Simulation summary

* In3 Th5 (P63/mcm): r2SCAN meta-GGA mean atomic volume 31.2 A^3/atom
* Mo1 Tc4 (P-3m1): r2SCAN+rVV10 mass density 11.17 g/cm^3, E_hull (compound itself excluded from the hull) 93 meV per atom, cohesive energy E_c 6.40 eV/atom, N(E_F) 0.81 per eV per atom
* Al1 Ga2 N3 (Cmc21): HSE06 hybrid DFT magnetic moment 0.00 μB per atom
* SrInAsO (R3m): r2SCAN meta-GGA mass density 5.18 g/cm^3, E_hull (compound itself excluded from the hull) 18 meV per atom, cohesive energy E_c 4.14 eV/atom
* C1 K1 N4 (C2/m): HSE06+D3 calculated minimum direct band gap 5.73 eV, mass density 2.17 g/cm^3, E_hull (compound itself excluded from the hull) 126 meV per atom
* Ca1 Mg2 Pt2 (P4/mmm): r2SCAN meta-GGA mass density 7.77 g/cm^3, E_hull (compound itself excluded from the hull) 63 meV per atom, cohesive energy E_c 4.20 eV/atom, N(E_F) 0.31 per eV per atom
* K1 O4 Tl1 W1 (P212121): r2SCAN+rVV10 magnetic moment 0.00 μB per atom
* Ga1 In1 S2 (P-1): HSE06 hybrid DFT calculated minimum direct band gap 2.64 eV
* Tl3InCl4 (R-3m): r2SCAN+rVV10 calculated minimum direct band gap 1.95 eV
* lithium chloride (LiCl) (P63/mmc): HSE06 hybrid DFT calculated band gap E_g 7.74 eV [measured: LiCl (phase not stated): band gap = 9.4 eV (minimum gap)]
* Al1 Na1 S6 Si2 (P32), temperature: 300: Boltzmann equation in r2SCAN r2SCAN BTE mode-averaged phonon linewidth normalized by frequency at 300 K 23.8 %
* tetraberyllium boride (Be4B) (P4/nmm): GGA-PBEsol isochoric thermal pressure coefficient γ_V at 300 K calculated with PBEsol 3.92 MPa/K